{"formula": "Hf6Ni2CO", "sg": "C2/m", "xc": "HSE", "remark": "doubtful: it includes the strain energy of another functional's geometry", "mixing enthalpy with respect to Cmcm Hf3NiC and Cmcm Hf3NiO [meV per atom]": -28.52}